Simulation summary

monoclinic Y2O3 (C2/m, no. 12), O vacancy, 4i, frac. coords. 0.03 0 0.66, growth conditions minimizing the defect's E_form; r²SCAN with HSE06 band edges (remark: further charges may be stable); formation energy with Fermi level in mid gap -1.84 eV
ordered AgSn0.5Ge0.5S2 (Pmn2_1, no. 31), F-on-S substitution, Wyckoff 4b, (x, y, z) = (0.2, 0.19, 0.59); r²SCAN with HSE06 band edges (remark: further charges may be stable); transition level above valence band (+1/-1) 1.27 eV; transition level below conduction band (+1/-1) 0.92 eV
sinoite (Si2N2O), pair made of a B-on-Si substitution and an interstitial H atom; r2SCAN; binding energy (positive if they attract) (B_Si(0) + H_i(+1) → B_Si–H_i(+1)) 0.70 eV; binding energy (positive if they attract) (B_Si(-1) + H_i(+1) → B_Si–H_i(0)) 1.54 eV
BaZn(CO3)2 (R-3), (10-14) surface, ending in O over O and CO, from the bulk band edges; r2SCAN; ionization potential 6.35 eV